{"formula": "formerly bare MgO(100) after exchanging 0.7 O per nm² for Br at 2 Br per O", "case": "periodic surface cell, 1.41 nm² in area", "xc": "RPBE//r²SCAN+rVV10", "vacuum-level shift ΔE_vac from the unmodified surface, with the slab-interior potential as reference [eV]": 1.25}
{"formula": "a rearranged form of bare β-Ga2O3(010), after replacing 7.3 O per nm² by 2 F each", "case": "1.37 nm² cell", "xc": "HSE06//r²SCAN+rVV10", "remark": "a rebuilt layer, which a real surface needn't reach", "vacuum-level shift ΔE_vac from the unmodified surface, with the slab-interior potential as reference [eV]": 0.45}